DFT results

SCC-DFTB+LJ (tight binding) predicts that C10H18 (P2_1/c, #14) has an electron band mass of 1.82 m_0. r2SCAN+rVV10 predicts that LaScAl2O6 (P4/mmm, #123) (under 3 GPa pressure) has an electron band mass of 0.80 m_0. PBEsol predicts that ordered YAgSe0.75S0.25Te (Pm, #6) (remark: doubtful) has an electron band mass of 0.63 m_0. r2SCAN gives Li3NbS2Se2 (Cmm2, #35) (biaxially strained by +1.6% in the (100) plane, cell otherwise fixed) an electron band mass of 1.83 m_0. rVV10 gives CS2 (P4_2/mnm, #136) (under 2 GPa pressure) an electron band mass of 0.82 m_0. PBEsol gives Cs2Se5 (C2/m, #12) an electron band mass of 0.30 m_0. LDA gives ilmenite-type ZnSnO3 (R-3, #148) (+1% uniaxial deformation along [0001], cell otherwise fixed) an electron band mass of 0.18 m_0. rVV10 gives NbSeSH (R3m) an electron band mass of 0.73 m_0. vdW-DF-cx gives SNF3 (Pnma) an electron band mass of 1.39 m_0. r2SCAN+rVV10 predicts that beta-KrF2 (under 2 GPa pressure) has an electron band mass of 0.92 m_0. r2SCAN predicts that Ca4SnGeS6 (C2/m) (remark: doubtful) has an electron band mass of 0.19 m_0. HSE06+D3 gives C8H4N2Se2 (P2_1/c, #14) (remark: doubtful) an electron band mass of 3.80 m_0. PBEsol predicts that ordered Zn0.5Cd0.5Se0.25Te0.75 (Amm2, #38) has an electron band mass of 0.06 m_0. r2SCAN gives RbLiMoO4 (P31c) (+1% biaxial strain in the (0001) plane) (remark: doubtful) an electron band mass of 4.43 m_0. r2SCAN gives B5PAs3Sb (R3m) (-0.5% biaxial strain in the (0001) plane) an electron band mass of 0.31 m_0. TASK predicts that Cs2AuH5 (I4mm, #107) ((001)-plane biaxial strain: -3%) has an electron band mass of 0.87 m_0. PBEsol+D3(BJ) gives Ga2Si2S5O (Cm, #8) an electron band mass of 0.53 m_0. BLYP gives Pb3SSeTe (Imm2, #44) (remark: doubtful) an electron band mass of 0.17 m_0. LDA predicts that Cu2CdSiSeS3 (P1, #1) has an electron band mass of 0.16 m_0. As measured, unstrained SiC (α, wurtzite, P63mc) has an electron mass of 0.6 m_e. PBEsol gives 27H-SiC (-0.5% [11-20] uniaxial strain) (remark: doubtful) an electron band mass of 0.45 m_0. r2SCAN gives ordered Zr0.75Ti0.25O2 (P-43m, #215) ((001)-plane biaxial strain: +2.4%) (remark: doubtful) an electron band mass of 2.32 m_0. r2SCAN predicts that NaLaZr2O6 (R3, #146) (-2.25% [1-100] uniaxial strain) has an electron band mass of 1.38 m_0. In experiments on unstrained ZnTe (cubic (Td), F-43m), the electron mass is 0.12 m_e (single crystal). HSE12s predicts that wurtzite ZnTe (P6_3mc, #186) (+1% [11-20] uniaxial strain) has an electron band mass of 0.12 m_0. LDA predicts that a two-dimensional (2D) nanosheet of PbI2 (under an in-plane biaxial strain of +1%) has an electron band mass of 0.23 m_0.